orthorhombic LiSbO₂ in Pmma, (001) biaxial strain, ε = +3% / HSE06@PBE / theoretical band gap: 2.4 eV
WMoTe4 in P-6m2, at 1 GPa / HSE06 hybrid DFT / theoretical band gap: 1.0 eV
Sc2GeSiO7 in Cm, +2.4% biaxial strain in the (010) plane / HSE06 hybrid DFT / theoretical band gap: 6.2 eV
trigonal Al₂Ga₆NAs₇ in P3m1 / r2SCAN meta-GGA / theoretical band gap: 0.0 eV